the reaction Al(CH3CH(CH2)CH3)(EtCp)* → Al(CH3CH(CH2)CH3)* + (EtCp)* on Al/Ni-terminated NiAl(110) was studied in rev-vdW-DF2 (remark: this method missed its lab check), where its activation barrier from the adsorbed reactant equals 0.39 eV.
Cl atom transfer from adsorbed SiClF₂ to the Si-terminated CoSi₂(111) surface, leaving SiF₂* was studied in rev-vdW-DF2 (remark: this method missed its lab check), where its activation barrier from the adsorbed reactant equals 0.42 eV.
the reaction SiH3* → SiH2* + H* on Co/Si-terminated CoSi(100) was studied in optB88-vdW//rev-vdW-DF2 (remark: the same calculation in rev-vdW-DF2 missed its lab check), where its activation barrier from the adsorbed reactant equals 0.25 eV.
Within RPBE//rev-vdW-DF2, the reaction Pt(Cp)* → Pt(cyclo[CCHCHCHCH])* + H* on Si-terminated PtSi(011) (axes b < a < c) (remark: the barrier may be too low, as DFT didn't follow the whole path) is found to have an activation barrier from the adsorbed reactant of 0.82 eV.
the reaction CH3I* → CH3* + I* on N-terminated ε-TaN(10-11) was studied in RPBE//rev-vdW-DF2, where its activation barrier from the adsorbed reactant equals 0.59 eV and its energy of the transition state relative to the gas-phase reactant equals -0.19 eV.
H atom transfer from adsorbed AlHF₂ to the Al-terminated Al₃Ta(110) surface, leaving AlF₂* was studied in optB88-vdW//rev-vdW-DF2 (remark: the same calculation in rev-vdW-DF2 missed its lab check; the top lies below the separated reactants or products), where its activation barrier from the adsorbed reactant equals 0.64 eV and its energy of the transition state relative to the gas-phase reactant equals -1.46 eV.
Al(N(CH₃)₂)2(acac)* → Al(N(CH₃)₂)2* + acac* on the Al/Rh-terminated RhAl(110) surface (acac: acetylacetonate) was studied in rev-vdW-DF2 (remark: this method missed its lab check; the saddle has no imaginary mode on a rigid slab; the barrier may be too low, as DFT didn't follow the whole path; a much lower path may exist), where its activation barrier from the adsorbed reactant equals 1.36 eV and its energy of the transition state relative to the gas-phase reactant equals -0.93 eV.
Within r²SCAN+rVV10//rev-vdW-DF2, the reaction Ti(C2H5)CpCl2* → TiCpCl2* + C2H5* on Al-terminated γ-TiAl(110) (remark: the same calculation in rev-vdW-DF2 missed its lab check; the energy of spin polarization is rev-vdW-DF2's; the program warned about an electronic state; the barrier may be far too high, as the path may not begin at the reactant's lowest pose; the slab's lower magnetic state isn't used) is found to have an activation barrier from the adsorbed reactant of 1.42 eV.
Within rev-vdW-DF2, Cl atom transfer from adsorbed MoO₂Cl₂ to the Si-terminated Mo₅Si₃(110) surface, leaving MoO₂Cl* (remark: this method missed its lab check; the barrier may be too low, as DFT didn't follow the whole path; it probably has a faster way to split) is found to have an activation barrier from the adsorbed reactant of 0.53 eV and an energy of the transition state relative to the gas-phase reactant of -2.13 eV.
the elementary step *HCN → *CH + *N on the Ni/Si-terminated (010) facet of NiSi in the cell setting with b < a < c was studied in optB88-vdW//rev-vdW-DF2 (remark: the same calculation in rev-vdW-DF2 missed its lab check), where its activation barrier from the adsorbed reactant equals 1.10 eV and its energy of the transition state relative to the gas-phase reactant equals -0.65 eV.
the elementary step Ti(NH₃)I₂* → Ti(NH₂)I₂* + H* at the N/Ti-terminated (100) surface of TiN was studied in RPBE//rev-vdW-DF2, where its activation barrier from the adsorbed reactant equals 0.78 eV.
Within rev-vdW-DF2, I atom transfer from adsorbed SiH₂I₂ to the Si-terminated Mo₃Si(110) surface, leaving SiH₂I* (remark: this method missed its lab check; it probably has a faster way to split) is found to have an activation barrier from the adsorbed reactant of 0.15 eV and an energy of the transition state relative to the gas-phase reactant of -1.72 eV.
the dissociation of SiCl₃I* into SiCl₂I* and Cl* on Si-terminated hexagonal MoSi₂(10-11) was studied in r²SCAN+rVV10//rev-vdW-DF2 (remark: the same calculation in rev-vdW-DF2 missed its lab check; the surface itself rearranges), where its activation barrier from the adsorbed reactant equals 0.98 eV and its energy of the transition state relative to the gas-phase reactant equals 0.43 eV.
Within rev-vdW-DF2, the reaction Al(CH3CH(CH2)CH3)(CH3CH(CH3)O)* → Al(CH3CH(CH2)CH3)* + CH3CH(CH3)O* on Al-terminated Al3Ti(110) (remark: this method missed its lab check; the saddle has no imaginary mode on a rigid slab) is found to have an activation barrier from the adsorbed reactant of 0.74 eV.
Within rev-vdW-DF2, the elementary step Hf(NH₃)Cl₄* → Hf(NH₂)Cl₄* + H* at the Hf/N-terminated (100) surface of HfN (remark: this method missed its lab check; the program warned about an electronic state; a much lower path may exist) is found to have an activation barrier from the adsorbed reactant of 1.67 eV.
*CH₃CH₂CH₂C → *CH₃CH₂CHC + *H over Mo(110) was studied in optB88-vdW//rev-vdW-DF2 (remark: the same calculation in rev-vdW-DF2 missed its lab check), where its activation barrier from the adsorbed reactant equals 0.43 eV.